With r²SCAN, we obtain for Ni4Sb3As (P-6m2) an imaginary dielectric function ε_2 (interband only) at 0.5 eV of 74, an imaginary dielectric function ε_2 (interband only) at 0.75 eV of 38, an imaginary dielectric function ε_2 (interband only) at 1 eV of 31, an imaginary dielectric function ε_2 (interband only) at 1.25 eV of 27, an imaginary dielectric function ε_2 (interband only) at 1.5 eV of 24 and an imaginary dielectric function ε_2 (interband only) at 2 eV of 14.
Calculations on Ca3Rh4Ge4 (I-43m) with r²SCAN yield an imaginary dielectric function ε_2 (interband only) at 3 eV of 9.1 and an imaginary dielectric function ε_2 (interband only) at 5 eV of 6.1.